molybdic oxide-II [P2₁/m]
functional: r2SCAN+rVV10
nearest neighbours (Mo–O): 1.67 Å